| formula | case | method | remark | result |
|---|---|---|---|---|
| amorphous Zr2Al2O7 | reaction Zr-O + HCl → Zr-Cl + H-O of one molecule with one Zr-O bond, at one 2.18 Å bond picked as typical, with the attacked Zr bonded to 7 O, and the leaving O to 1 Al and 3 Zr at angles of 99°, 99° and 131° to the bond | r²SCAN+rVV10 | a learned potential made the glass; the molecule falls apart with no barrier; the attacked bond doesn't fully break | computed band gap Eg of the simulation cell (Γ point, product) 3.98 eV |
| amorphous CaMgSi2O6 network | reaction Mg-O + NH3 → Mg-NH2 + H-O of one molecule with one Mg-O bond, at one 2.1 Å bond picked for a low transition state, with the attacked Mg bonded to 5 O, and the leaving O to 1 Si, 2 Mg and 1 Ca at angles of 94°, 96° and 163° to the bond | PBE0-D3(BJ) on r²SCAN+rVV10 geometries | a learned potential made the glass | computed Γ-point band gap of the cell before the molecule is introduced 6.39 eV; computed Γ-point band gap of the supercell in the pre-reaction complex 6.31 eV; computed Γ-point band gap of the cell at the transition state 5.49 eV; computed band gap Eg of the simulation cell (Γ point, product) 5.63 eV |
| borophosphosilicate glass with a 3:2:14 molar ratio of boron to phosphorus to silicon (model composition Si28B6P4O75) | reaction B-O + CH3OH → B-OCH3 + H-O of one molecule with one B-O bond, single representative site, bond length 1.35 Å, bond angle 149° at the leaving O, nearest neighbors 3 O for the attacked B and 1 B and 1 Si for the leaving O | PBE0-D3(BJ) on r²SCAN+rVV10 geometries | the glass is a bond-switching model; the attacked bond doesn't fully break | computed Γ-point band gap of the cell at the transition state 7.78 eV; computed band gap Eg of the simulation cell (Γ point, product) 7.30 eV |
| amorphous HfSiO4 | reaction Si-O + HBr → Si-Br + H-O of one molecule with one Si-O bond, at one 1.61 Å bond picked for a low transition state, with the attacked Si bonded to 4 O, and the leaving O to 1 Si and 1 Hf at an angle of 109° to the bond | r²SCAN+rVV10 | a learned potential made the glass | computed Γ-point band gap of the cell before the molecule is introduced 4.79 eV |